Simulation summary

LDA on r2SCAN+rVV10 geometries predicts that Zr in place of Hf at the head-to-tail 90° domain wall on (011) in polar orthorhombic (Pca21) HfO2 (a twin that exchanges b and c, by the operation (a,c,b), charge 0, defect at (0, 0, 0) of the non-polar parent's cell, one defect per 74 Å² of wall) (remark: not checked against measurements) has a defect–wall interaction energy, with attraction counted as positive of 0.003 eV and an absolute energy difference between the two domains of 0.000 eV.
PBEsol on r2SCAN+rVV10 geometries gives substitutional Nb on the Ta site at the 180° (11-20) domain wall of LiTaO3 (R3c) (Y wall, defect charge 0, fractional position (0, 0, 0) in the non-polar parent's rhombohedral cell, areal density one defect per 81 Å²) (remark: not checked against measurements) a defect–wall interaction energy, with attraction counted as positive of -0.007 eV and an absolute energy difference between the two domains of 0.001 eV.
LDA on r2SCAN+rVV10 geometries gives a proton bound to N at the 180° domain wall on (21-30) in wurtzite AlN (an IDB* with a kink every 2½ cells, whose step moves those kinks, charge +1, one defect per 82 Å² of wall) (remark: not checked against measurements; the defect partly reverses its neighbours; uncorrected for its images' field, which can attract the wall) a defect–wall interaction energy, with attraction counted as positive of 0.572 eV and an absolute energy difference between the two domains of 0.000 eV.
r2SCAN+rVV10 gives a complex of one Hf-site Al dopant and one O vacancy at the (011)-oriented head-to-tail 90° domain wall of polar orthorhombic HfO2 (Pca21) (a twin that exchanges b and c, by the operation (a,c,b), charge +1, defect at (0, 0, 0) and (0.25, -0.25, -0.25) of the non-polar parent's cell, 3-fold O site, one defect per 74 Å² of wall) (remark: not checked against measurements; the periodic cell distorts the wall's potential step; the wall slides freely from some places; uncorrected for its images' field, which can attract the wall) a defect–wall interaction energy, with attraction counted as positive of 0.877 eV.
r2SCAN on r2SCAN+rVV10 geometries predicts that Be_Ga substitutional defect at the 180° DW on (10-10) in wz-GaN (IDB* boundary (zigzag), defect carrying charge -1, sheet density of one defect per 99 Å²) (remark: not checked against measurements; uncorrected for its images' field, which can attract the wall) has a defect–wall interaction energy, with attraction counted as positive of 0.148 eV and an absolute energy difference between the two domains of 0.000 eV.
HSE06 on r2SCAN+rVV10 geometries predicts that the magnesium impurity occupying the titanium site at a head-to-tail 90° domain wall parallel to (101) in the tetragonal phase of PbTiO3 (defect at (0.5, 0.5, 0.5) in the nonpolar prototype cell, charge -2, areal density on the wall of 1 per 89 Å²) (remark: not checked against measurements; the periodic cell distorts the wall's potential step; uncorrected for its images' field, which can attract the wall) has a defect–wall interaction energy, with attraction counted as positive of 0.137 eV and an absolute energy difference between the two domains of 0.010 eV.
LDA on r2SCAN+rVV10 geometries predicts that K in place of Pb at the 180° domain wall on (100) in tetragonal PbTiO3 (with a and b clamped to SrTiO3, charge -1, defect at (0, 0, 0) of the non-polar parent's cell, one defect per 65 Å² of wall) (remark: not checked against measurements; uncorrected for its images' field, which can attract the wall) has a defect–wall interaction energy, with attraction counted as positive of 0.171 eV and an absolute energy difference between the two domains of 0.001 eV.
r2SCAN+rVV10 predicts that Hf_Al substitutional defect at the 180° DW on (21-30) in wz-AlN (IDB* inversion boundary, one kink per 2½ unit cells, kink-migration step, biaxial strain of +2% ⊥ P, defect charge q = +1, one defect per 82 Å² of boundary) (remark: not checked against measurements; uncorrected for its images' field, which can attract the wall) has a defect–wall interaction energy, with attraction counted as positive of 0.093 eV and an absolute energy difference between the two domains of 0.000 eV.